Computed values

Compound	Case	Theory	Incipient H–C bond distance [angstrom]	Mayer bond order (MBO) of the H–C bond being formed
the transition state of the gas-phase protolysis Ir(CH2CHCH2)(CO)3 + HCl → IrCl(CO)3 + CH3CHCH2	singlet path	ωB97X-D3(BJ)	1.43	0.41
transition state of the gas-phase reaction Ru(EtCp)(dmpd) + Si(NH2)4 → Ru(NHSi(NH2)3)(EtCp) + Hdmpd	singlet path; second reactant: a molecular model of an amino group; surface modeled: silicon nitride; Hdmpd: 2,4-dimethyl-1,3-pentadiene, dmpd: 2,4-dimethylpentadienyl	ωB97X-D3(BJ)	1.32	0.62